Computed values

| Crystal | Symmetry | Case | Method | Result |
|---|---|---|---|---|
| tetragonal NbSiO4 | I41/amd, tetragonal | - | r²SCAN | total magnetic moment per atom 0.00 Bohr magnetons per atom |
| trigonal Ca4Ta2O9 | P-3c1, trigonal | (0001) slab | r²SCAN | ionisation energy 3.97 eV |
| ZrOTe | P4/nmm | - | r2SCAN+rVV10 | BTE-calculated LTC along the a axis at 300 K using r2SCAN 13.55 W/(m K); b-axis lattice thermal conductivity at 300 K from the Boltzmann transport equation with r2SCAN 13.55 W/(m K); κ_L along c at 300 K (r2SCAN-BTE) 2.09 W/(m K); cutoff MFP giving half of the total lattice thermal conductivity at 300 K by the BTE with the r2SCAN meta-GGA 56.1 nm; Tr(κ_L)/3 of the isotopically pure material at 300 K (BTE, r2SCAN functional) 9.93 W/(m K); relative weight of four-phonon processes in the scattering of heat-conducting phonons at 300 K (r2SCAN Boltzmann transport) 4.0 % |
| trigonal Ca3Mg2In | P-3m1, trigonal | - | r²SCAN | V/N 29.7 A^3/atom |